Computed values

CdSbAlS4 [I-4] by PBE => computed energy band gap 1.05 eV
Rh2O3 [R-3c], +0.8% biaxial strain in the (0001) plane by r²SCAN => directional harmonic mean hole mass ⟨1/mh*⟩⁻¹ 2.301 m_e, total energy per atom referenced to zero strain 1.444 meV/atom, average in-plane stress (σxx + σyy)/2 (tensile > 0) 2.725 GPa
WHfS2Te2 [P-6m2], +1% biaxial strain in the (0001) plane by rev-vdW-DF2 => unit-cell edge length a 3.558 Å, c lattice constant 12.99 Å, crystallographic density Dx 7.946 g/cc, ⟨dNN⟩ 2.659 Å, shortest Hf–neighbor distance in the first coordination shell 2.576 Å, maximum first-shell Hf–neighbour separation r_max 2.576 Å
Ge2VSbTe5 [P3m1] by LDA (VWN) => density of states within about 0.2 eV of the Fermi energy 0.451 states/eV per atom, degree of spin polarisation around EF 91.35 %, maximum atom-resolved spin moment 1.977 μB
lonsdaleite Si, biaxially strained by +3.6% in the (0001) plane by PBEsol => total energy per atom referenced to zero strain 34.05 meV/atom, average in-plane stress (σxx + σyy)/2 (tensile > 0) 7.180 GPa
SbB5P6 [Amm2] by rev-vdW-DF2 => density of states within about 0.4 eV of the Fermi energy 0.282 states/eV per atom
rock salt LiH, biaxially strained by +2% in the (001) plane by PET-OMAD-S (machine-learned potential) => total energy per atom referenced to zero strain 1.976 meV/atom, average in-plane stress (σxx + σyy)/2 (tensile > 0) 2.001 GPa
Zr2Pb4C3Ge3 [P3m1] by PBE => volume per atom 23.1 A^3/atom